Simulation summary

formula; symmetry; functional; result
Ta6Mn5Ru; Immm; r²SCAN; "interband contribution to ε_2 at 3 eV 30; interband contribution to ε_2 at 5 eV 16"
MnRu5; P-62m; r²SCAN; "average QTAIM atomic volume of Mn 9.9 Å³; average QTAIM atomic volume of Ru 14.1 Å³"